{"compound": "β-trisilicon tetranitride", "system": "O_i-O_i associate, charge -1, spin 1/2, about C1 symmetry, nucleus: N with 3 Si at 1.68 to 1.73 Å, 2.39 Å from the atom with the most spin", "method": "DD-PBE0 on HSE06 geometries", "¹⁴N isotropic hyperfine coupling constant [MHz]": 18.9, "¹⁴N anisotropic hyperfine constant b (A∥ = a + 2b) [MHz]": 3.71, "e²Qq/h (¹⁴N) [MHz]": -1.84, "atomic spin population (Voronoi partitioning) [electrons]": 0.066}